a-HfO2 (6.7 OH/nm²), reaction O-H* + HfCl4 → O-HfCl3* + HCl at a full inhibitor layer of butylphosphonic acid (bound by BuPO3H2 + OH* → PC4H10O3* + H2O; 3.3 per nm²), 1.19 nm² supercell, gas pressure 10 Pa by transition-state theory on HSE06-D3(BJ)//r2SCAN+rVV10 (remark: not checked against measurements; one patch of a glass that a learned potential made; the top may be a constrained point on the way into the layer; with estimated vibrations) -> log10 of the rate constant from the adsorbed state in s⁻¹ at 250 °C 4.1
a-SiO2 (4.1 OH/nm²), reaction O-H* + HfCl4 → O-HfCl3* + HCl at a full inhibitor layer of butylphosphonic acid (bound by BuPO3H2 + OH* → PC4H10O3* + H2O; 3.4 per nm²), less one molecule per cell,, 1.45 nm² supercell, gas pressure 10 Pa by transition-state theory on optB88-vdW//r2SCAN+rVV10 (remark: not checked against measurements; one patch of a glass that a learned potential made; the slab has a lower form; with estimated vibrations) -> log10 of the rate constant from the adsorbed state in s⁻¹ at 250 °C 0.5